{"formula": "CaO6Si2Zn clinopyroxene (110) surface", "case": "O termination above Zn, from the bulk band edges", "xc": "HSE06 hybrid DFT", "IP [eV]": 8.5}